Simulation summary

Ga3PAs2 [P3m1, No. 156], +0.75% biaxial strain parallel to (0001); DFT (PBE); lowest optical phonon at the zone centre (negative if imaginary): 56.42 cm⁻¹
Ni2AgLiO4 [P6_3/mmc, No. 194]; PBE+U; volume: 11.3 Å³/atom
AlGaP2 [Cm, No. 8]; DFT (PBE); lattice constant a: 20.16 Å; lattice constant b: 3.887 Å; lattice constant c: 6.389 Å; density: 3.157 g/cm³; mean distance to the nearest neighbour: 2.380 Å; β of the conventional cell: 90.00 °
GaAl3P3As [R3m]; DFT-LDA; mean electron effective mass: 0.34 m_e
Fe2GeS2Se [Pc], -0.8% uniaxial strain along [001]; GLLB-SC (remark: doubtful); hole mass (harmonic mean over directions): 0.545 m_e
IrNi [Pm-3m, No. 221], P = 1.5 GPa; DFT (PBEsol); lattice constant a: 2.897 Å; density: 17.14 g/cm³; mean distance to the nearest neighbour: 2.509 Å; mean distance from the Ir site to its 8 nearest neighbours: 2.509 Å
GaB5N6 [P-62m]; rSCAN; calculated smallest direct gap: 4.389 eV
Ba2SrTi3O9 [Cmmm], +2% biaxial strain in the (001) plane; DFT (PBEsol) (remark: doubtful); hole mass (harmonic mean over directions): 1.172 m_e
AuLaCaSi3 [Amm2, No. 38], -2.25% biaxial strain parallel to (001); CHGNet 0.3.0 (machine-learned potential); volume: 21.7 Å³/atom
MoSnS4 [P-6m2, No. 187], +0.75% biaxial strain parallel to (0001); PET-MAD-S 1.6+D3(BJ) (machine-learned potential); energy relative to the unstrained cell: 1.758 meV/atom; mean in-plane stress, positive in tension: 1.847 GPa
GaAl2LuO6 [R3, No. 146]; MACE-MPA-0 (machine-learned potential); elastic constant C44: 88.48 GPa; Poisson's ratio (Hill average): 0.298; longitudinal speed of sound in a polycrystal: 6.937 km/s; transverse speed of sound in a polycrystal: 3.723 km/s; elastic Debye temperature: 571.8 K
AgMg3 [P6_3/mmc, No. 194]; DFT (PBE); volume: 20.2 Å³/atom